{"compound": "TaTi₂Se₆", "space_group": "No. 12", "system": "on the lattice of TaSn2Se6", "method": "HSE06+D3(BJ)", "net spin moment [μB per atom]": 0.10}
{"compound": "Ti₃Se₄", "space_group": "No. 12", "method": "PBEsol", "remark": "doubtful", "net spin moment [μB per atom]": 0.03}
{"compound": "Hf4Fe3Rh", "space_group": "Pmmm", "method": "PBEsol+SOC", "net spin moment [μB per atom]": 0.10}
{"compound": "Ti₂VMoTe₈", "space_group": "No. 25", "method": "r²SCAN+rVV10", "net spin moment [μB per atom]": 0.06}
{"compound": "MnSi", "space_group": "P213", "system": "on the lattice of WSi", "method": "r2SCAN", "net spin moment [μB per atom]": 1.27, "measured": "unstrained MnSi (B20, P213): saturation moment per atom = 0.2 μB (spontaneous moment per Mn; helimagnetic in zero field)"}
{"compound": "Rh₂CoBi", "space_group": "No. 139", "method": "PBEsol", "net spin moment [μB per atom]": 0.52}
{"compound": "FePt₄Pd₄", "space_group": "No. 139", "method": "r2SCAN", "net spin moment [μB per atom]": 0.65}
{"compound": "MnFeGe₂", "space_group": "No. 123", "system": "-2.25% biaxial strain in the (100) plane", "method": "r2SCAN", "remark": "doubtful: this method may have relaxed the cell to another structure than the given one", "net spin moment [μB per atom]": 1.53}